Simulation summary

| crystal | symmetry | theory | remark | formation energy [eV per atom] | experiment |
|---|---|---|---|---|---|
| AgAlSnTe3S | P1 | MACE-MPA-0+D3(BJ) (machine-learned potential) | - | -0.3 | - |
| α-W₂C | P3̄m1, trigonal | DFT-LDA | doubtful: it includes the strain energy of another functional's geometry | 0.0 | formation enthalpy -26.4 kJ/mol (298 K) |
| Zr₂AuCu | Pmm2, orthorhombic | r²SCAN+rVV10 | doubtful: it includes the strain energy of another functional's geometry | -0.3 | - |
| SrCu2Al3 | P6/mmm | BEEF-vdW | - | -0.3 | - |
| Al3N2As | P3m1 | GGA-PBEsol | - | -0.8 | - |
| Al₅N₃O₃ | Pmm2, orthorhombic | DFT-LDA | - | -2.4 | - |
| ZrRuCl6 | P31m | TM | doubtful: it includes the strain energy of another functional's geometry | -1.4 | - |
| ordered MgS₀.₅Se₀.₂₅Te₀.₂₅ | Cm, monoclinic | HSE | - | -1.3 | - |
| Ti₃Pt₃Ge₂C | I4̄m2, tetragonal | rev-vdW-DF2 | - | -0.4 | - |
| LaSc₂NS₂ | P3̄m1, trigonal | MACE-MPA-0 (machine-learned potential) | - | -1.8 | - |
| BaSe₃ | C2/m, monoclinic | HSE | - | -1.1 | - |
| Ru₃Al₅ | Pmm2, orthorhombic | HSE | doubtful: it includes the strain energy of another functional's geometry | -0.5 | - |
| ordered In₀.₅Sc₀.₅BN₂ | I4̄2m, tetragonal | r²SCAN | - | -0.5 | - |
| In3NPAs | Imm2 | GGA-PBEsol | - | 0.0 | - |
| AgHSe | Aem2, orthorhombic | PET-OMat-S+D3(BJ) (machine-learned potential) | - | 0.0 | - |
| Mo₄Ir₃Rh | I4/mmm, tetragonal | revTPSS | doubtful: it includes the strain energy of another functional's geometry | -0.3 | - |